{"compound": "thermal ALD of MoSi2 on Si-terminated tetragonal MoSi2(112) from Mo(N(CH3)2)4, then SiHCl3, then H2", "system": "doses: 10 Pa for 2 s then 100 Pa for 10 s then 100 Pa for 10 s, with 5 s purges", "method": "a mean-field microkinetic model on rev-vdW-DF2 (worse than guessing on published processes)", "remark": "this model missed its lab check; growth from the precursor alone may be false; the model has no sink for the precursor's carbon, so any that stays limits growth; no growth of MoSi2, with solid Si3N4 favoured; that may be false, as this functional puts deposition too far uphill", "net number of Mo atoms deposited per unit area per cycle at 100 °C [atoms/nm²]": 0.00, "net number of Si atoms deposited per unit area per cycle at 100 °C [atoms/nm²]": 0.00}
{"compound": "gas-phase oxidative addition Ir(C2H4)Cp + NH3 → IrH(C2H4)(NH2)Cp", "method": "PBE0-D3(BJ)//ωB97X-D3(BJ)", "remark": "the same calculation in ωB97M-V missed its lab check on activation energies", "ΔH‡(298 K) relative to separated reactants on the singlet surface [kJ/mol]": -12.0}
{"compound": "otherwise bare AlN(10-10)", "system": "reaction H* + H* → H2(g) (recombinative desorption) at two top atoms that surface each other across a trough (Al-H and N-H), 1.23 nm² cell", "method": "HSE06-D3(BJ)//r2SCAN+rVV10", "remark": "not checked against measurements", "energy change of reaction, final state = separated products [eV]": 1.47, "reaction energy, final state = products on the surface before desorption [eV]": 1.15, "desorption energy E_des (gaseous product) [eV]": 0.31}
{"compound": "atomic Cl adlayer on Al/Co-terminated CoAl(110)", "system": "0.91 nm² cell", "method": "rev-vdW-DF2", "remark": "not checked against measurements", "E_form per adsorbate (mean, 1.1 nm⁻², Cl2(g) reference) [eV]": -2.40, "E_form per adsorbate (mean, 3.3 nm⁻², Cl2(g) reference) [eV]": -2.44, "E_form per adsorbate (mean, 4.4 nm⁻², Cl2(g) reference) [eV]": -2.47, "E_form per adsorbate (mean, 6.6 nm⁻², Cl2(g) reference) [eV]": -2.24, "E_form per adsorbate (mean, 7.7 nm⁻², Cl2(g) reference) [eV]": -2.13, "E_form per adsorbate (mean, 8.8 nm⁻², Cl2(g) reference) [eV]": -2.09}
{"compound": "gaseous MoOBr2⁻", "system": "doublet, anion of: dibromooxomolybdenum", "method": "r2SCAN-D4//ωB97X-D3(BJ)", "quartet–doublet electronic energy gap (EQ − ED) [eV]": 0.07}
{"compound": "180° polarization domain wall on (21-30) in wurtzite-structure BeO", "system": "an IDB* with a kink every 2½ cells, whose step moves those kinks", "method": "GGA-PBEsol", "remark": "not checked against measurements", "domain wall energy density [mJ/m²]": 251, "Peierls barrier of the domain wall per unit area [mJ/m²]": 184.8, "polarization change across the domain wall [μC/cm2]": 247.4}
{"compound": "Σ37 (610)[001] symmetric tilt grain boundary in rock-salt MgO", "method": "GGA-PBEsol", "remark": "not checked against measurements", "work of separation into two free surfaces [J m-2]": 0.97}
{"compound": "Si(110) with all other surface sites terminated by H", "system": "reaction AsH2* + H* → AsH* + H2(g) (elimination from an adsorbed fragment; the group's H leaves with the other site's H) at two bonded surface atoms (Si-AsH2 and Si-H), 1.25 nm² cell", "method": "HSE06-D3(BJ)//r2SCAN+rVV10", "remark": "its k-points omit Γ, so the gap may be too wide", "computed thin-slab band gap including surface states before the reaction [eV]": 2.49, "position of the slab's highest filled level on the vacuum scale prior to the reaction step [eV]": -5.52, "energy of the slab's lowest unoccupied state relative to the vacuum level before reaction [eV]": -3.04, "computed thin-slab Eg at the TS including surface states [eV]": 1.52}
{"compound": "Ru(0001)-p(2×2)-O (θ = 1/4, hcp sites)", "system": "surface Ru atom (bonded to H and 9 Ru, and to Si of the adsorbate; 1.2 Å below the adsorbate-free surface's top heavy atom) beside reacted SiH2Cl2 (split into ClHSi (on O and Ru), H (on Ru) and Cl (on Ru)), coverage 0.99 per nm²", "method": "r2SCAN on r2SCAN+rVV10 geometries", "remark": "other products may be lower", "Bader charge on Ru in the ground state [e]": -0.31, "Ru Bader charge (core-hole state, incl. hole charge) [e]": -0.60}
{"compound": "reaction Ir(acac)3(g) + 3/2 SiH4(g) → Ir(s) + 3/2 SiH3OC(CH3)(CHC(CH3)(O))(g) + 3/2 Hacac(g)", "system": "Hacac: acetylacetone (enol), acac: acetylacetonate", "method": "r2SCAN+rVV10//rev-vdW-DF2", "remark": "this method missed its lab check, putting depositions too far uphill", "ZPE-uncorrected reaction energy (electronic energies only) [eV]": -1.54, "ΔG_rxn (200 °C, each gas at 1 bar) [eV]": -2.24, "ΔG_rxn (300 °C, each gas at 1 bar) [eV]": -2.40, "ΔG_rxn (400 °C, each gas at 1 bar) [eV]": -2.55}
{"compound": "near-interface hydrogen interstitial in HfO2/SiO2/strained Si0.75Ge0.25(001) (lattice-matched in plane to Si)", "system": "0.4 Å into the Si0.75Ge0.25 from interface 4, the lower (001) face of Si0.75Ge0.25 against SiO2, bonded to 2 Si at charge +1, bonded to 1 Si at charge -1", "method": "HSE06 hybrid DFT", "remark": "one site in one model", "net spin moment of the cell at charge 0 [Bohr magnetons]": 1, "shortest interatomic distance from the H atom to a bonded neighbour, Si, charge state 0 [angstrom]": 1.482, "partial charge of the hydrogen atom from intrinsic atomic orbitals, charge state 0 [e]": -0.14, "largest Hirshfeld-projected spin on any one atom, an Si atom, charge state 0 [Bohr magnetons]": 0.43}
{"compound": "gas-phase reaction [InI3]2 → 2 InI3", "method": "a collision-limit estimate on PBE0-D3(BJ)", "remark": "not checked against measurements", "log10(k∞,max/s⁻¹) at 200 °C": 7.4, "log10(k∞,max/s⁻¹) at 300 °C": 9.5, "log10(k∞,max/s⁻¹) at 400 °C": 10.9}
{"compound": "gas-phase reaction SiH3(CF3) → SiH3 + CF3", "method": "a collision-limit estimate on r2SCAN-D4//PBE0-D3(BJ)", "remark": "not checked against measurements", "log10(k∞,max/s⁻¹) at 200 °C": -17.0, "log10(k∞,max/s⁻¹) at 300 °C": -10.8, "log10(k∞,max/s⁻¹) at 400 °C": -6.5}
{"compound": "hydroxylated (0001) surface of α-Al2O3 with a bridging OH density of 15.3 nm⁻²", "system": "reaction O-H* + ZnEt2 → O-ZnEt* + C2H6 (first ligand exchange), 1.37 nm² cell", "method": "ωB97M-V//r2SCAN+rVV10", "remark": "not checked against measurements", "adsorption energy prior to reaction, negative for binding [eV]": -0.93, "reaction energy with both reactants and products at infinite separation [eV]": -1.62, "reaction energy excluding product desorption (separated reactants to adsorbed products) [eV]": -1.95, "desorption energy E_des (gaseous product) [eV]": 0.34}
{"compound": "gaseous SnFBr2", "system": "name: dibromofluorotin", "method": "ωB97X-D3(BJ)", "stockholder (Hirshfeld) charge on Sn [e]": 0.53, "stockholder (Hirshfeld) charge on F [e]": -0.29, "Hirshfeld charge per Br atom [e]": -0.12, "unpaired spin population on tin from Hirshfeld analysis": 0.56, "unpaired spin population on fluorine from Hirshfeld analysis": 0.08, "Hirshfeld spin on each Br": 0.18}
{"compound": "an isolated pair of neutral Mn and I atoms", "system": "lowest electronic state found, relative to the separate atoms", "method": "scalar-relativistic PBE0", "remark": "not checked against measurements", "pair potential V(r) at r = 2.2 Å [eV]": -1.776}
{"compound": "elementary step CHCHCH* → CHCHC* + H* at the N/Ti-terminated (100) surface of TiN", "method": "RPBE//rev-vdW-DF2", "transition-state energy relative to the adsorbed reactant [eV]": 1.49}
{"compound": "Al_Co defect 0.1 Å beneath the Co/Si-terminated (100) surface of CoSi", "method": "BEEF-vdW on rescaled rev-vdW-DF2 geometries", "remark": "the same calculation in rev-vdW-DF2 missed its lab check on pure metals; the clean slab may be magnetic", "energy to replace one cobalt atom with aluminum, using solid aluminum and ferromagnetic solid cobalt as reservoirs [eV]": 0.40}
{"compound": "asymmetric Σ3 [1-10] tilt grain boundary with (110)/(114) boundary planes in fcc Ag", "method": "PBEsol + Landauer transport", "remark": "the same calculation in r2SCAN missed its lab check", "RA [fΩ m²]": 0.101, "mean electron reflection probability for incidence from the (110) grain [%]": 10.0, "mean electron reflection probability for incidence from the (114) grain [%]": 6.33, "Landauer conductance divided by cross-sectional area [×10¹⁵ S/m²]": 0.8133}
{"compound": "Ni3Sn-type LaAl3", "space_group": "P63/mmc", "system": "r2SCAN structure", "method": "r2SCAN meta-GGA", "ρ₀λ product along a (constant mean free path approximation) [×10⁻¹⁶ Ω m²]": 38.1, "product of bulk resistivity and electron mean free path for current along c, with constant mean free path [×10⁻¹⁶ Ω m²]": 12.9, "ρλ product (constant mean free path, from the direction-averaged conductivity) [×10⁻¹⁶ Ω m²]": 23.1}
{"compound": "isolated V⁰–Pt⁰ atom pair", "system": "lowest electronic state found, relative to the separate atoms", "method": "scalar-relativistic PBE0", "remark": "not checked against measurements", "pair potential V(r) at r = 0.3 Å [eV]": 9974.5, "pair potential V(r) at r = 0.35 Å [eV]": 6655.6, "pair potential V(r) at r = 0.4 Å [eV]": 4540.4, "pair potential V(r) at r = 0.45 Å [eV]": 3182.8, "pair potential V(r) at r = 0.5 Å [eV]": 2295.8, "pair potential V(r) at r = 0.6 Å [eV]": 1262.8}
{"compound": "Sm-doped polar orthorhombic ZrO2 (Pca2₁) with Sm on 12.5% of cation sites and charge-compensating vacancies on 3.12% of O sites", "system": "stress-free, one quasi-random Zr28Sm4O62 cell, single domain, axis 1 the long one and 3 along the polarization as counted from fluorite", "method": "r2SCAN+rVV10", "remark": "not checked against measurements; a more distorted form of the stress-free polar phase is lower", "C44 [GPa]": 68, "C55 [GPa]": 64, "C66 [GPa]": 95}
{"compound": "reduced-density amorphous InGaZnO4 (ρ = 5.24 g cm⁻³)", "system": "O atom (bonded to 2 Ga and 1 Zn; 2.67 Å from the defect) at an O vacancy holding one H (charge +1; as H on metal; the missing O was bonded to 1 In and 2 Zn; nearest metals Zn at 1.8 Å, In at 2.2 Å, Zn at 2.9 Å, Ga at 3.1 Å and Ga at 3.2 Å)", "method": "LAK on r2SCAN geometries", "remark": "such values missed their lab check; a learned potential made the glass", "¹⁷O quadrupole coupling constant (C_Q) [MHz]": -4.41}
{"compound": "BaGe3Mg4", "space_group": "P4/mmm, tetragonal", "system": "r2SCAN structure", "method": "GGA-PBEsol", "Fermi velocity averaged over the Fermi surface [×10⁵ m/s]": 4.66}
{"compound": "In", "space_group": "I4/mmm", "system": "body-centred tetragonal structure, in tension along [001], other stresses relaxed", "method": "RPBE", "remark": "in r2SCAN the structure is unstable, or nearly so, even before it's strained", "tensile Cauchy stress σ at a strain of 1% [GPa]": 0.01, "tensile Cauchy stress σ at a strain of 2.5% [GPa]": 0.02, "tensile Cauchy stress σ at a strain of 5% [GPa]": 0.12, "tensile Cauchy stress σ at a strain of 7.5% [GPa]": 0.36, "tensile Cauchy stress σ at a strain of 10% [GPa]": 0.67, "tensile Cauchy stress σ at a strain of 12.5% [GPa]": 1.04}
{"compound": "MoF5 + CH3F abstraction channel of the gas-phase MoF6 + CH3 reaction", "method": "transition-state theory with Eckart tunneling on CCSD(T)//ωB97X-D3(BJ)", "remark": "not checked against measurements; its basis overbinds saddles with such heavy atoms, so the barrier is probably too low", "log10 rate constant (cm3 molecule-1 s-1, 100 °C, high-P limit)": -19.7, "log10 rate constant (cm3 molecule-1 s-1, 200 °C, high-P limit)": -17.9, "log10 rate constant (cm3 molecule-1 s-1, 300 °C, high-P limit)": -16.8, "log10 rate constant (cm3 molecule-1 s-1, 400 °C, high-P limit)": -15.9}
{"compound": "CuAl2", "space_group": "I4/mcm", "system": "free-standing 0.75 nm thick (101) film, 12 atomic layers, both faces Al-terminated and cut 0.34 Å above the next Cu layer", "method": "RPBE on rescaled r2SCAN geometries", "remark": "not checked against measurements", "E − E_bulk per atom at 0 K [eV atom⁻¹]": 0.243, "excess energy per unit nominal surface area at 0 K [J m-2]": 0.97}
{"compound": "isolated Be⁰–P⁰ atom pair", "system": "lowest electronic state found, head-on collision, by centre-of-mass energy", "method": "scalar-relativistic MP2", "remark": "not checked against measurements", "closest-approach distance at 1000 eV [angstrom]": 0.2498, "closest-approach distance at 3000 eV [angstrom]": 0.1324}
{"compound": "bare Mo(110)", "system": "reaction MoO2Cl2 → MoO2Cl* + Cl* at a full inhibitor layer of butylamine (bound by BuNH2 → C4H10N* + ½ H2; 5.9 per nm²), 1.54 nm² cell, gas at 10 Pa", "method": "transition-state theory on rev-vdW-DF2//r2SCAN+rVV10", "remark": "not checked against measurements; from a constrained structure, not a true saddle; the adsorbed precursor is ionized, so this holds only at about one per cell; the inhibitors move aside, over an unknown barrier; the rate leaves out the wait in a deeper state, so may be far too fast; the top may be a constrained point on the way into the layer; with estimated vibrations", "log10 of the net rate per site in s⁻¹ at 250 °C, for this reaction in the absence of competing ones": -18.5, "log10 of the net rate per site in s⁻¹ at 400 °C, for this reaction in the absence of competing ones": -14.5, "log10 of the net rate per site in s⁻¹ at 550 °C, for this reaction in the absence of competing ones": -11.9}
{"compound": "m-phase Hf0.5Zr0.5O2 (P21/c) containing yttrium at 6.25% and tantalum at 6.25% of all cations", "system": "stress-free, one quasi-random Hf14Zr14Y2Ta2O64 cell", "method": "HSE06 on r2SCAN+rVV10 geometries", "remark": "not checked against measurements", "computed band gap Eg (counting any defect levels) [eV]": 5.14}
{"compound": "the second transition state in the aqueous cleavage of the Sc-N bond of Sc(OH)2(H2O)-NHSc(OH)2(H2O) (a cluster model of ScN) by H3PO4", "system": "3 further explicit waters, etchant at 1 mol/L, a path on which the metal first binds the new group; at this point: Sc-O forms", "method": "ωB97M-V/SMD//B3LYP-D4", "Wiberg bond index of the Sc–N bond to the leaving group": 0.47, "intrinsic atomic orbital partial charge on the central scandium atom [e]": 1.42, "leaving-nitrogen IAO charge [e]": -1.00, "bond order (Wiberg) of the nascent Sc–O bond": 0.07}
{"compound": "gas-phase dipolar dissociation e⁻ + [LiI]2 → LiI⁺ + LiI⁻ + e⁻", "method": "B2GP-PLYP-D3(BJ)//ωB97X-D3(BJ)", "remark": "not checked against measurements", "thermochemical reaction threshold ΔE(0 K) [eV]": 9.45}